Calculated properties

crystal & space group & theory & result \\
\hline
orthorhombic HfMnBa2Te5 & Cmc2_1, No. 36 & r2SCAN+rVV10 & avg. Bader charge (Ba) 1.40 e; avg. Bader charge (Mn) 0.91 e; avg. Bader charge (Hf) 1.88 e; avg. Bader charge (Te) -1.12 e \\
rhombohedral Sn4AgSe8 & R-3m, No. 166 & r2SCAN+rVV10 & avg. Bader charge (Ag) 0.40 e; avg. Bader charge (Sn) 1.29 e; avg. Bader charge (Se) -0.70 e \\
monoclinic SnHgAg2Se3S & Cm, No. 8 & r2SCAN+rVV10 & avg. Bader charge (Ag) 0.35 e; avg. Bader charge (Hg) 0.47 e; avg. Bader charge (Sn) 1.34 e; avg. Bader charge (Se) -0.58 e; avg. Bader charge (S) -0.77 e \\
MgSc2Se3 & Immm & DFT (r2SCAN) & avg. Bader charge (Mg) 1.69 e; avg. Bader charge (Sc) 1.58 e; avg. Bader charge (Se) -1.62 e \\
monoclinic PbMo3B4O12 & C2, No. 5 & r2SCAN+U & avg. Bader charge (Pb) 1.51 e; avg. Bader charge (Mo) 2.20 e; avg. Bader charge (B) 2.42 e; avg. Bader charge (O) -1.48 e \\
tetragonal GaZn2Sc2 & P4/mbm, No. 127 & DFT (r2SCAN) & avg. Bader charge (Sc) 1.48 e; avg. Bader charge (Zn) -1.07 e; avg. Bader charge (Ga) -0.82 e \\
Ca2MnSbO6 & P21/m & r2SCAN+U & avg. Bader charge (Ca) 1.61 e; avg. Bader charge (Mn) 1.84 e; avg. Bader charge (Sb) 3.06 e; avg. Bader charge (O) -1.35 e \\
tetragonal In2AgSe4 & P-42m, No. 111 & r2SCAN+rVV10 & avg. Bader charge (Ag) 0.34 e; avg. Bader charge (In) 1.11 e; avg. Bader charge (Se) -0.64 e \\
trigonal Ag2ThP2 & P-3m1, No. 164 & DFT (r2SCAN) & avg. Bader charge (Th) 2.05 e; avg. Bader charge (Ag) 0.14 e; avg. Bader charge (P) -1.17 e \\
monoclinic CrCoSe4 & P2/m, No. 10 & r2SCAN+rVV10 & avg. Bader charge (Co) 0.56 e; avg. Bader charge (Cr) 1.18 e; avg. Bader charge (Se) -0.43 e \\
orthorhombic InCdAuCa & Cmc2_1, No. 36 & DFT (r2SCAN) & avg. Bader charge (Ca) 1.40 e; avg. Bader charge (Au) -1.28 e; avg. Bader charge (Cd) -0.09 e; avg. Bader charge (In) -0.03 e \\
trigonal PtNiSr6 & P-31c, No. 163 & DFT (r2SCAN) & avg. Bader charge (Sr) 0.91 e; avg. Bader charge (Ni) -2.76 e; avg. Bader charge (Pt) -2.68 e \\
Hg3InAsSCl4 & P63mc & r2SCAN+rVV10 & avg. Bader charge (Hg) 0.37 e; avg. Bader charge (In) 1.67 e; avg. Bader charge (As) 0.19 e; avg. Bader charge (S) -0.49 e; avg. Bader charge (Cl) -0.62 e \\
Mg2FeV3O11 & P-1 & r2SCAN+U & avg. Bader charge (Mg) 1.77 e; avg. Bader charge (Fe) 1.99 e; avg. Bader charge (V) 2.32 e; avg. Bader charge (O) -1.14 e \\
tetragonal CuPtLaSi2 & I-4m2, No. 119 & DFT (r2SCAN) & avg. Bader charge (La) 1.56 e; avg. Bader charge (Pt) -1.47 e; avg. Bader charge (Cu) -0.11 e; avg. Bader charge (Si) 0.01 e \\
Ag6TiF12 & R-3 & DFT (r2SCAN) & avg. Bader charge (Ag) 0.98 e; avg. Bader charge (Ti) 2.53 e; avg. Bader charge (F) -0.70 e \\